Computed values

formula & symmetry & functional & remark & heat of formation [eV/atom] \\
\hline
WRhAl & P3$_1$12 & AM05+SOC & doubtful: it includes the strain energy of another functional's geometry & -0.22 \\
Ba$_6$Cu$_2$AuBi$_3$ & Immm & GGA-PBEsol & - & -0.61 \\
H$_4$NiO$_2$Br$_2$ & C2/m & HSE & - & -1.06 \\
BaYZn$_3$Ag & Cc & r²SCAN & - & -0.24 \\
ZrRhCuSn & F-43m & HSE & - & -0.72 \\
Pt$_3$Zn$_2$Al & Cmmm & vdW-DF-C09 & - & -0.78 \\
Ga$_3$Al$_2$P$_4$Sb & R3m & GGA-PBEsol & - & -0.37 \\
Ba2CuAgC & P4/mmm & r²SCAN & - & 0.06 \\
MoRh$_2$Cu & Pmmm & r²SCAN+SOC & - & -0.12 \\
Sc$_3$Ga$_2$N$_5$ & R-3m & BLYP & doubtful: it includes the strain energy of another functional's geometry & -1.26 \\
Hg₄SSeTe₂ & I-42m & r²SCAN & - & -0.20 \\
CaBeZnTe$_3$ & P3m1 & GGA-PBEsol & - & -0.58 \\
TiNb$_2$B$_4$ & Immm & GGA-PBEsol & - & -0.95 \\
ZrPtGa & P6$_3$/mmc & GGA-PBEsol & - & -0.96 \\
Li$_2$AgBiBr$_6$ & R3 & r²SCAN+D3(BJ) & doubtful: it includes the strain energy of another functional's geometry & -1.28 \\
PdSiTe & F-43m & SevenNet-l3i5 (machine-learned potential) & - & -0.02 \\
Sc$_3$Ru$_3$Ge$_2$Si & P-62m & vdW-DF2 & doubtful: it includes the strain energy of another functional's geometry & -0.70 \\
GaGe$_5$ & P-6m2 & r²SCAN & - & 0.50 \\
NiGeN$_2$ & P6$_3$/mmc & r²SCAN & - & 0.48 \\
BaSrGa$_4$ & P6/mmm & WC & doubtful: it includes the strain energy of another functional's geometry & -0.51 \\
W$_4$Se$_5$Te$_3$ & P3m1 & optB86b-vdW & - & -0.33 \\
ZrNb$_2$N & P4/nmm & MS-B86bl & - & -0.79 \\
Cs$_2$HgI & Cmcm & HSE & - & -0.96 \\
ScZnNiIn & F-43m & BLYP & - & -0.29 \\
Li$_2$SrSiO$_4$ & I-42m & PBEsol+D3 & - & -2.85 \\
CsZnInF6 & P312 & r²SCAN & - & -2.81 \\
InGa$_2$B$_2$As$_5$ & R3m & WC & doubtful: it includes the strain energy of another functional's geometry & 0.08 \\
Sr$_2$LaYAg$_2$Se$_6$ & Cm & AM05 & doubtful: it includes the strain energy of another functional's geometry & -1.58 \\
CsCd$_4$P$_2$As & P4/mmm & r²SCAN & - & -0.31 \\
Zr$_3$MoSi$_2$ & Cmmm & mBEEF & doubtful: it includes the strain energy of another functional's geometry & -0.48 \\
CoNiHg$_2$ & P4/mmm & r²SCAN+rVV10 & not the ground state & 0.30 \\
Cu₂In₂STeSe₂ & C2, #5 & SCAN & doubtful: it includes the strain energy of another functional's geometry & -0.47 \\